Computed values

Fr2ZnTe2 in Ibam by r2SCAN+SOC -> E_form -1.03 eV/atom
Sr2Ca2Mg2As3P in Cm by PET-OMat-S+D3(BJ) (machine-learned potential) -> E_form -1.11 eV/atom
Ga3AsSb2 in P-4m2 by PBEsol -> E_form -0.16 eV/atom
TaAg2Ga3 in P4mm by optB88-vdW -> E_form 0.08 eV/atom
Mg3HgO4 in P-6m2 by SevenNet-0 (machine-learned potential) -> E_form -1.96 eV/atom
In3P2Sb in Cm by r2SCAN+SOC -> E_form -0.28 eV/atom
NaMg4Sb3 in R-3m by PBEsol -> E_form -0.41 eV/atom
HfSi7 in Fm-3m by rev-vdW-DF2 -> E_form 0.28 eV/atom
Pd2MgCu3 in P4/mmm by PBEsol -> E_form -0.13 eV/atom
MgZnGeSe4 in I-4 by PET-MAD-S 1.6 (machine-learned potential) -> E_form -0.78 eV/atom
AgInSn in Ima2 by HSE06 (remark: doubtful: it includes the strain energy of another functional's geometry) -> E_form 0.01 eV/atom
CaZn2Sn in Fm-3m by PET-MAD-S 1.6 (machine-learned potential) -> E_form -0.22 eV/atom
InPS2Se2 in P1 by HSE06 -> E_form -0.40 eV/atom
Rb2CaCl2I2 in I4/mmm by LAK -> E_form -2.27 eV/atom
TaOBr2I in C2/m by rVV10 -> E_form -1.67 eV/atom
Ba5SrS2Se4 in C2/m by r2SCAN+D4 (remark: doubtful: it includes the strain energy of another functional's geometry) -> E_form -2.41 eV/atom
VNi2Si2 in I4/mmm by WC (remark: doubtful: it includes the strain energy of another functional's geometry) -> E_form -0.43 eV/atom
YRhP in P-62m by MS-PBEl (remark: doubtful: it includes the strain energy of another functional's geometry) -> E_form -1.24 eV/atom
TaNb3Mo4 in Pmmm by optB88-vdW -> E_form -0.14 eV/atom
Ag2RaSiS4 in I-42m by PET-MAD-S 1.6 (machine-learned potential) -> E_form -1.07 eV/atom
Na2AgAs in Cmcm by r2SCAN -> E_form -0.47 eV/atom
InB3As2Sb2 in R3m by PBEsol -> E_form 0.30 eV/atom
LaAlGe2 in P-3m1 by PBEsol -> E_form -0.59 eV/atom
V3PtS3Se5 in P3m1 by r2SCAN+rVV10 -> E_form -0.79 eV/atom